Within r2SCAN+rVV10 with HSE06 band edges, the point defect F(Se) in MgZnSe2 (R3m) (at (0, 0, 0.62), Wyckoff 3a) (remark: further charges may be stable) is found to have a PL FWHM (300 K, hole capture, initial charge -1) of 0.55 eV.

The point defect V(Si) in orthorhombic Sr2Si (growth conditions most conducive to defect formation) was studied in r2SCAN with HSE06 band edges (remark: further charges may be stable), where its charge-state +4 formation energy (EF at the VB maximum) equals 0.27 eV, its charge-state +3 formation energy (EF at the VB maximum) equals -0.28 eV, its charge-state +2 formation energy (EF at the VB maximum) equals -0.53 eV and its charge-state +1 formation energy (EF at the VB maximum) equals 0.08 eV.

Within r²SCAN, Al on Ti's site next to a vacancy of O in rutile TiO2 (P42/mnm) (remark: sensitive to the host's soft mode) is found to have an association energy (energy released on pairing) for Al(Ti)⁻ + V(O)²⁺ ⇌ (Al(Ti)-V(O))⁺ of 0.12 eV.

Within r²SCAN, the F(O)–Li(Be) center in wurtzite BeO is found to have a metastable (-/0) acceptor level above the valence band of 8.27 eV and a metastable (2-/-) double acceptor level above the valence band of 7.36 eV.

The (110) face of Ca3Ga2N4 (C2/c) (outermost layer Ca, subsurface N, from the bulk band edges) was studied in r²SCAN, where its valence band maximum below the vacuum level equals 2.89 eV.

The (10-10) face of epsilon-TaN (P-62m) (outermost layer half a plane of TaN, subsurface Ta) was studied in r²SCAN, where its work function equals 4.35 eV. Experiment gives TaN (phase not stated) a work function of 4.3 eV (film, approximate, gate metal).

The point defect V(O)⁰ in Na4CP2O7·2H2O (P-4) (Wyckoff site 4h, x = 0.16, y = 0.82, z = 0.35, oxygen-rich growth) was studied in r2SCAN+rVV10, where its unrelaxed formation energy E_f equals 6.51 eV and its change in total magnetic moment equals 0.0 μB.

Within r2SCAN+rVV10, a self-trapped hole (STH) in C16H12N2O8 (P-1) is found to have a polaron self-trapping energy of 0.11 eV, a level energy relative to the VBM (E − E_VBM) of 0.31 eV and an energy cost of the lattice distortion of 0.20 eV.

The (110) face of Sc2Cr3Si4 (P4_12_12) (outermost layer Sc4CrSi4, subsurface 2 Si) was studied in r²SCAN, where its mean tensile surface stress (τ11 + τ22)/2 equals 1.2 N/m.

Within HSE06, the (20-1) surface of Zn2O(SO4) (C2/m) (ending in O over 2 Zn, from the bulk band edges) is found to have an electron affinity χ of 3.63 eV.

Within r²SCAN, the (111) surface of Bi2Ir2O7 (Fd-3m) (ending in 3 O over O) is found to have a work function of 5.75 eV.

Within r2SCAN+U, the (100) face of olivine Co2SiO4 (outermost layer Co, subsurface 2 O) is found to have a perpendicular relaxation of the outermost cobalt atoms away from the slab's central plane of -0.41 Å.

Within HSE06, the (041) face of Ba4FeTaO8 (Cmmm) (outermost layer BaO, subsurface half a plane of Fe and 2 O, from the bulk band edges) is found to have an electron affinity χ of 0.82 eV.

An isolated Ru solute atom in YMgCu4 (F-43m) was studied in r²SCAN (remark: it replaces Cu), where its solution energy at the solubility limit equals 0.24 eV and its change in volume on solute incorporation equals 1.4 Å³ per solute atom.

Within r²SCAN, Sr vacancy hopping in SrF2 (fluorite-type, 2- charge state) (remark: not checked against measurements) is found to have a migration barrier for the shortest hop (4.09 Å) of 2.23 eV.

Within r²SCAN, the point defect V(Zn)⁰ in wurtz-kesterite Ag2ZnSiS4 (at the Zn-rich extreme) is found to have an unrelaxed formation energy E_f of 3.92 eV.

The (110) face of Ag3AsSe4 (I-42m) (outermost layer AgAsSe2, subsurface Se) was studied in r2SCAN+rVV10, where its work function equals 5.81 eV.

The (110) face of BaZnF4 (Cmc2_1) (outermost layer F, subsurface Zn, from the bulk band edges) was studied in HSE06, where its valence band maximum below the vacuum level equals 8.82 eV.

Within r2SCAN+rVV10 with HSE06 band edges, the point defect V(P) in AsP5 (Cm) (2a site (0.04, 0, 0.49), most favorable growth conditions for the defect) is found to have a formation energy with the Fermi level at midgap of 1.50 eV.

Within r²SCAN, the point defect V(Pd)⁰ in PdBi (P6_3/mmc) (at the Pd-rich extreme) is found to have an unrelaxed formation energy E_f of 0.84 eV and a change in total magnetic moment of 0.0 μB.

Within r²SCAN, Sr3Sc2O6 (I4/mmm) is found to have an energy above hull (E_hull) of 35 meV per atom, a cohesive energy Ec of 6.14 eV per atom and a density ρ of 4.51 g cm⁻³.

Within r²SCAN, the (10-11) face of Mn2Co4GaSi (R-3m) (outermost layer Mn, subsurface Co and Si) is found to have a work function of 3.91 eV.

The point defect V(O) in Bi4Ta2O11 (P-1) (Wyck. 2i, x/a = 0.48, y/b = 0.45, z/c = 0.69) was studied in r2SCAN with HSE06 band edges (remark: further charges may be stable), where its PL FWHM (300 K, hole capture, initial charge 0) equals 0.50 eV.

The point defect O(N) in Si2N2O (Cmc2_1) was studied in HSE06 (remark: some electrons of O_N(-3) may be the host's own), where its metastable (3-/2-) triple acceptor level above the valence band equals 6.01 eV and its metastable (3-/2-) triple acceptor level below the conduction band equals 0.60 eV.